Calculated properties

GGA-PBEsol run on Ba3Ca5Cd2 (P1) finished: density of states within about 0.4 eV of the Fermi level = 1.169 states/eV per atom, shear modulus (Hill average) = 9.51 GPa, Young's modulus (Hill average) = 23.90 GPa, highest zone-centre vibration of the computed cell = 146.1 cm⁻¹, energy of mixing from Ca4Cd and Ba4Cd in the I4/m structure = 25.14 meV/atom, Poisson's ratio (Hill average) = 0.256
GGA-PBEsol run on Au3Mn2 (I4/mmm) (remark: not the ground state) finished: calculated band gap = 0.0 eV
mBEEF run on KCoSe2 (R3m) finished: volume = 21 Å³ per atom
HSE run on BeHg4SSe4 (R3m) finished: calculated band gap = 0.3 eV